{"formula": "hexagonal MnPtGa", "sg": "P-6m2", "xc": "r²SCAN", "ε′(633 nm)": 2.1, "ε″(633 nm)": 16}
{"formula": "orthorhombic La2SbS5Br", "sg": "Pnma", "xc": "r²SCAN + SOC", "magnitude of the valence-band spin splitting [meV]": 0.00, "linear-in-k valence-band spin-splitting parameter [eV Å]": 0.00, "magnitude of the conduction-band spin splitting [meV]": 0.00, "spin-splitting parameter α of the conduction band [eV Å]": 0.00}
{"formula": "orthorhombic Ba4PdCu3", "sg": "Pmm2", "xc": "r²SCAN", "elastic stiffness constant C44 [GPa]": 11.4, "elastic stiffness constant C55 [GPa]": 13.1, "elastic stiffness constant C66 [GPa]": 12.0}
{"formula": "Rh2AsO6", "sg": "Pnnm", "xc": "r²SCAN", "slope of ln(magnetic moment) vs. ln(volume)": 0.08, "bulk modulus [GPa]": 163}
{"formula": "orthorhombic FeNp2N3", "sg": "Immm", "xc": "r²SCAN", "plasma energy [eV]": 2.89, "square root of the mean-square Fermi velocity [×10⁵ m/s]": 2.69, "ρλ [×10⁻¹⁶ Ω m²]": 19.5, "lowest Drude plasma frequency [eV]": 2.22, "maximum plasma energy ħω_p [eV]": 3.84, "resistivity × MFP along the best axis [×10⁻¹⁶ Ω m²]": 14.5}
{"formula": "tetragonal CaTi2Pd9", "sg": "P4/mmm", "xc": "r²SCAN", "worst-axis ρ0λ [×10⁻¹⁶ Ω m²]": 24.4}
{"formula": "tetragonal PaCl4F", "sg": "I4/m", "xc": "r²SCAN+rVV10", "formation energy from the elements [eV atom⁻¹]": -2.5}
{"formula": "cubic YRhPdZn", "sg": "F-43m", "xc": "r²SCAN", "average QTAIM charge of Y [e]": 1.66, "average QTAIM charge of Rh [e]": -0.99, "average QTAIM charge of Pd [e]": -0.83, "average QTAIM charge of Zn [e]": 0.16}
{"formula": "triclinic Ba10YBi9O30", "sg": "P-1", "xc": "r²SCAN", "ΔE_hull [meV per atom]": 0.0, "cohesive energy per atom [eV atom⁻¹]": 4.74, "volumetric mass density [g/cc]": 7.73, "spin-orbit-corrected formation energy per atom [eV atom⁻¹]": -2.043}
{"formula": "rhombohedral MnPaO3", "sg": "R-3c", "xc": "r²SCAN+U", "Mn-site μ_spin magnitude (incl. SOC) [Bohr magnetons]": 3.97, "Pa-site μ_spin magnitude (incl. SOC) [Bohr magnetons]": 0.66, "net μ_spin (SOC) [μB per formula unit]": 4.05}
{"formula": "NaNpSeS", "sg": "R3m", "xc": "r²SCAN+rVV10", "Np-site μ_spin magnitude (incl. SOC) [Bohr magnetons]": 3.48}
{"formula": "HfCrIr2", "sg": "P4/mmm", "xc": "r²SCAN + SOC", "m_orb(Cr) for M ∥ c [Bohr magnetons]": 0.040, "Cr orbital moment for magnetization along the a axis [Bohr magnetons]": 0.046}
{"formula": "monoclinic Rb2PuAs2O6", "sg": "C2/m", "xc": "r²SCAN", "NN As–O separation [angstrom]": 1.76, "NN Pu–O separation [angstrom]": 2.23, "NN Rb–O separation [angstrom]": 3.00}
{"formula": "monoclinic Ca2LaPt2", "sg": "P21/m", "xc": "r²SCAN", "plasma energy [eV]": 2.45, "square root of the mean-square Fermi velocity [×10⁵ m/s]": 3.88, "ρλ [×10⁻¹⁶ Ω m²]": 34.2, "lowest Drude plasma frequency [eV]": 2.09, "maximum plasma energy ħω_p [eV]": 2.67, "resistivity × MFP along the best axis [×10⁻¹⁶ Ω m²]": 28.6}
{"formula": "tetragonal Tl2BiCuCl6", "sg": "I4mm", "xc": "r²SCAN shifted to the HSE06 gap + SOC", "ordinary refractive index at 589 nm": 3.07, "refractive index at 589 nm for light polarized along c": 3.04}
{"formula": "tetragonal Sr5IrSnN2", "sg": "P4/mmm", "xc": "r²SCAN+rVV10", "Sr 4d partial density of states at the Fermi level per eV per Sr atom": 0.17, "Ir 5d partial density of states at the Fermi level per eV per Ir atom": 0.066, "Sn 5s partial density of states at the Fermi level per eV per Sn atom": 0.008, "Sn 5p partial density of states at the Fermi level per eV per Sn atom": 0.095, "N 2p partial density of states at the Fermi level per eV per N atom": 0.027}
{"formula": "CaRu4P12 skutterudite", "xc": "r²SCAN", "bulk modulus B0 [GPa]": 168}
{"formula": "monoclinic Cs4HClF2", "sg": "P2/m", "xc": "r²SCAN+rVV10 shifted to the HSE06 gap", "direct-transition absorption onset at α = 1 × 10⁴ cm⁻¹ [eV]": 4.65, "calculated excess of the optical onset over the energy gap [eV]": 0.27, "direct-transition absorption onset at α = 10 × 10⁴ cm⁻¹ [eV]": 4.96, "coefficient of direct absorption for 589 nm light [per μm]": 0.00, "ideal solar cell efficiency η (thickness L = 0.5 μm, direct absorption) [%]": 0.0}
{"formula": "tetragonal MgCr2Ir3", "sg": "P4/mmm", "xc": "r²SCAN", "interband ε2 at 3 eV": 23, "interband ε2 at 5 eV": 7.6}
{"formula": "orthorhombic KCaI3", "sg": "Cmcm", "xc": "r²SCAN+rVV10", "calculated direct gap Eg,dir with spin-orbit coupling included [eV]": 3.81}
{"formula": "cubic Ti2NbIr", "sg": "Fm-3m", "xc": "r²SCAN", "3d orbital population per Ti atom (occupied states)": 2.9, "occupied Ti 3d band center relative to the Fermi level [eV]": -1.69, "4d orbital population per Nb atom (occupied states)": 4.6, "occupied Nb 4d band center relative to the Fermi level [eV]": -1.53, "5d orbital population per Ir atom (occupied states)": 7.9, "occupied Ir 5d band center relative to the Fermi level [eV]": -3.35}
{"formula": "monoclinic YAs3O9", "sg": "Cc", "xc": "r²SCAN", "mh* (8° from a*) [m₀]": 4.7, "hole effective mass at 8 degrees from the crystallographic c direction [m₀]": 6.9, "hole effective mass along b [m₀]": 14}
{"formula": "Mg6Rh2Pd", "sg": "P-3m1", "xc": "r²SCAN", "D(EF) [per eV per atom]": 0.24}
{"formula": "Fe4Rh4Ir5", "sg": "I4/m", "xc": "r²SCAN", "NN Fe–Ir separation [angstrom]": 2.61, "NN Rh–Ir separation [angstrom]": 2.64}
{"formula": "orthorhombic LiBaLuSe3", "sg": "Cmcm", "xc": "r²SCAN+rVV10", "CBM effective mass [m₀]": 0.45}
{"formula": "orthorhombic La2Ir5Ge4", "sg": "Fmmm", "xc": "r²SCAN", "mean La Bader volume [Å^3]": 21.1, "mean Ir Bader volume [Å^3]": 21.3, "mean Ge Bader volume [Å^3]": 14.8}
{"formula": "tetragonal NbPd2Pt5", "sg": "I4/mmm", "xc": "r²SCAN", "L*": 84, "CIELAB a*": 1, "b* coordinate in CIELAB colour space": 3, "chroma in the CIE L*a*b* colour space": 3}
{"formula": "RhPdAuSn", "sg": "F-43m", "xc": "r²SCAN", "formation energy from the elements [eV atom⁻¹]": -0.3}
{"formula": "tetragonal YbZr2H7", "sg": "I4mm", "xc": "r²SCAN", "plasma energy [eV]": 2.70, "square root of the mean-square Fermi velocity [×10⁵ m/s]": 5.25, "ρλ [×10⁻¹⁶ Ω m²]": 36.8, "lowest Drude plasma frequency [eV]": 0.56, "maximum plasma energy ħω_p [eV]": 3.29, "resistivity × MFP along the best axis [×10⁻¹⁶ Ω m²]": 25.3}
{"formula": "tetragonal BaSbTe2F", "sg": "P4/nmm", "xc": "r²SCAN+rVV10", "volumetric mass density [g/cc]": 5.85}
{"formula": "triclinic PdPS4", "sg": "P-1", "xc": "r²SCAN+rVV10", "volume [Å^3/atom]": 24}
{"formula": "HfPd2Pt", "sg": "P4/mmm", "xc": "r²SCAN", "shear modulus [GPa]": 101, "E [GPa]": 261, "Poisson's ratio ν": 0.30, "volumetric mass density [g/cc]": 15.3, "bulk modulus [GPa]": 214, "universal anisotropy index (5G_V/GR + KV/KR − 6)": 0.22}